non-crystalline Ga-Zn oxide of metal composition Ga:Zn = 5:1, O atom (bonded to 2 Ga and 2 Zn; 3.12 Å from the defect) at interstitial H (charge -1; as a hydroxyl; nearest metals Ga at 2.4 Å, Ga at 2.6 Å, Zn at 2.7 Å, Ga at 3.0 Å and Ga at 3.2 Å)
functional: r2SCAN meta-GGA
remark: such values missed their lab check; a learned potential made the glass; metals trap two of the electrons; includes a lasting rearrangement of the glass
¹⁷O NMR quadrupolar coupling parameter C_Q: -3.29 MHz
asymmetry parameter η of the electric field gradient tensor: 0.80

amorphous In-Ga-Zn oxide (In:Ga:Zn = 1:3:2), O atom (bonded to 1 In and 2 Zn at 1.83 to 2.08 Å), defect-free, quenched sample 8
functional: LAK on r2SCAN geometries
remark: such values missed their lab check; a learned potential made the glass
¹⁷O NMR quadrupolar coupling parameter C_Q: 4.96 MHz